Simulation summary

When Cl-atom loss on electron ionization of gaseous InFCl2 (products: InFCl⁺ + Cl + 2 e⁻) is calculated with ωB97M-V//ωB97X-D3(BJ) (remark: not checked against measurements), the thermochemical reaction threshold ΔE(0 K) is 12.15 eV.

We ran B2GP-PLYP-D3(BJ)//ωB97X-D3(BJ) on the gas-phase dissociative ionization e⁻ + Hf(NMe2)(OH)3 → Hf(OH)3⁺ + NMe2 + 2 e⁻ (remark: not checked against measurements) and found that its thermochemical reaction threshold ΔE(0 K) is 10.45 eV.

We ran B2GP-PLYP-D3(BJ)//ωB97X-D3(BJ) on dissociative ionization of gaseous Zr(SiCl3)Cl3 into Zr(SiCl3)Cl2 + Cl⁺ + 2 e⁻ by electron impact (remark: not checked against measurements) and found that its thermochemical reaction threshold ΔE(0 K) is 17.49 eV.

We ran PBE0-D3(BJ)//ωB97X-D3(BJ) on the gas-phase ion-pair formation e⁻ + Si(tBu)Cl2 → SiCl2⁻ + tBu⁺ + e⁻ (remark: not checked against measurements) and found that its thermochemical reaction threshold ΔE(0 K) is 7.19 eV.